Calculated properties

According to DFT-r2SCAN, MnAl (Pm-3m) (+2% biaxial strain in the (111) plane) has a near-Fermi-level density of states (DOS, window half-width ≈ 0.2 eV) of 0.504 states/eV per atom, an average Fermi velocity of 5.480 10⁵ m/s, a spin polarization near the Fermi level of -46.11 %, a largest local spin magnetic moment μ_spin of 3.478 μB, an energy difference ΔE with respect to the unstrained lattice of 10.17 meV atom⁻¹ and an average in-plane normal stress (+ tensile, − compressive) of 5.626 GPa. In experiments on unstrained MnAl (τ, P4/mmm), the ordered moment is 1.94 μB (for Mn).

At the TM level, orthorhombic TaPt2 (No. 71) (+3.6% shear strain between [100] and [010]) shows a near-Fermi-level density of states (DOS, window half-width ≈ 0.2 eV) of 0.513 states/eV per atom, an average Fermi velocity of 6.144 10⁵ m/s, an energy difference ΔE with respect to the unstrained lattice of 10.69 meV atom⁻¹ and a shear stress τ of 6.098 GPa.

According to DFT-HSE06, orthorhombic HfAuNiCu (No. 47) has a near-Fermi-level density of states (DOS, window half-width ≈ 0.2 eV) of 0.657 states/eV per atom and an average Fermi velocity of 3.888 10⁵ m/s.

At the DFT-HSE06 level, Nb5VMo2 (C2) (-4.5% uniaxial strain along [100]) shows a near-Fermi-level density of states (DOS, window half-width ≈ 0.2 eV) of 0.686 states/eV per atom, an energy difference ΔE with respect to the unstrained lattice of 21.26 meV atom⁻¹ and a uniaxial tensile stress (negative in compression) of -10.46 GPa.

At the DFT-r2SCAN level, 1T-PdSe2 (+2% uniaxial strain along [0001], other dimensions held) shows a near-Fermi-level density of states (DOS, window half-width ≈ 0.2 eV) of 0.370 states/eV per atom, an average Fermi velocity of 4.724 10⁵ m/s, an energy difference ΔE with respect to the unstrained lattice of 0.971 meV atom⁻¹ and a uniaxial tensile stress (negative in compression) of 0.628 GPa.

At the DFT (LDA) level, NiAg (R-3m) shows a near-Fermi-level density of states (DOS, window half-width ≈ 0.2 eV) of 1.186 states/eV per atom, an average Fermi velocity of 2.552 10⁵ m/s, a spin polarization near the Fermi level of -70.51 % and a largest local spin magnetic moment μ_spin of 0.571 μB.

According to HSE12+SOC, eta-AuSn4 (No. 68) (-0.8% uniaxial strain along [001]) has a near-Fermi-level density of states (DOS, window half-width ≈ 0.2 eV) of 0.361 states/eV per atom, an energy difference ΔE with respect to the unstrained lattice of 0.479 meV atom⁻¹ and a uniaxial tensile stress (negative in compression) of -0.721 GPa.

According to HSE12s, orthorhombic FeIrSi8 (No. 65) has a near-Fermi-level density of states (DOS, window half-width ≈ 0.2 eV) of 0.152 states/eV per atom.

According to WC, Al5Si (Cmmm) has a near-Fermi-level density of states (DOS, window half-width ≈ 0.2 eV) of 0.392 states/eV per atom.

According to rSCAN, tetragonal Ta3W2Ti (No. 123) has a near-Fermi-level density of states (DOS, window half-width ≈ 0.2 eV) of 1.089 states/eV per atom.

According to WC, Cu5In (C2/m) has a near-Fermi-level density of states (DOS, window half-width ≈ 0.2 eV) of 0.310 states/eV per atom.

According to DFT-r2SCAN, monoclinic ordered AgFeTe0.5S1.5 (No. 5) (remark: not the ground state; doubtful) has a near-Fermi-level density of states (DOS, window half-width ≈ 0.2 eV) of 0.705 states/eV per atom.